crystal; symmetry; method; result
Sc6ZrSn; P4/mmm; DFT (r2SCAN); "volume scaling exponent of the magnetic moment 0.94; bulk modulus 62.6 GPa"
CaMg3Au4; P4/mmm; DFT (r2SCAN); "abs. cross section per particle volume (small sphere in water, 400–700 nm) 13 μm²/μm³; abs. cross section per particle volume (small sphere in water, 700–1350 nm) 2.2 μm²/μm³"
Tl3Y2NpTe6; C2/m; r2SCAN+rVV10 shifted to the HSE06 gap; "refractive index at 589 nm nearly normal to the ab plane 3.33; refractive index along the b axis at 589 nm 3.91; refractive index at 589 nm in a direction 4° from the a axis 3.95"
BeAl2S4; I-4; r2SCAN with spin–orbit coupling; "spin splitting of the valence band 2 meV; spin splitting ΔCB 0.00 meV"